First-principles data

r2SCAN+rVV10 predicts that a gain peak (mostly the rock of CH3 bonded to N; the higher in wavenumber of 2 such) in the infrared difference spectrum (after less before, reacting groups only, field normal to the surface, 20 cm-1 line width) of the step Si-H* + Hf(NEtMe)4 → Si-Hf(NEtMe)3* + HNEtMe on Si(111), with one H on each top Si atom (1.2 nm² cell) (remark: not checked against measurements; this method's intensities are noisy on Si and Ge, and weak ones by twofold or more; the product may have lower forms) has an infrared intensity gained (per cell, as that of one line of the same height) of 12 km/mol.